Simulation summary

compound	symmetry	case	method	result
BaCu2Te2	P-3m1	on the lattice of SrCu2Te2	BEEF-vdW	calculated E$_{gap}$ 0.7 eV
ZrMoS4	Pm	+3% biaxial strain in the (001) plane	HSE06+D3(BJ)	lowest optical phonon frequency at Γ (imaginary shown as negative) 112.4 cm⁻¹